At the GGA-PBE level, a Sn substitutional on Bi in a sheet of BiSbTe3 (1 out of 4) (remark: doubtful: the moment doesn't fit the electron count, so bands are partly filled on this k-mesh) shows a calculated widest gap near the Fermi level of 0.500 eV and a calculated gap between filled and empty levels of 0.000 eV.

At the DFT-LDA level, a 2D sheet of 2H-TaS2 (4-layer slab) shows a density of states within about 0.2 eV of the Fermi level of 0.754 states/eV per atom.

According to rev-vdW-DF2, a 2D sheet of GeBi2S2Te2 (space group R3m) (1 ML) (remark: doubtful: it includes the strain energy of another functional's geometry) has a formation energy of -0.2 eV/atom.

At the optB88-vdW level, a Pb substitutional on Sb in GaGe2SbTe5 (space group P3m1) (1 out of 4) shows a density of states within about 0.4 eV of the Fermi level of 0.358 states/eV per atom.

At the DFT-LDA level, a 2D sheet of ordered WSe1.75S0.25 (space group R3m) (1 ML) shows a calculated band gap of 1.6 eV.

At the GGA-PBEsol level, the (11-20) surface of K4PtNi (space group R-3m) (8.0 Å film) (remark: doubtful) shows a density of states within about 0.2 eV of the Fermi level of 0.921 states/eV per atom.

At the vdW-DF level, Al3Ga2In3P3N5 (space group Cm) shows a formation energy of -0.4 eV/atom.

According to revPBE, a (11-20) slab of NiCoSi4 (space group R-3m) (3.8 Å thick) (remark: doubtful: it includes the strain energy of another functional's geometry) has a surface energy of 1.4 J/m2.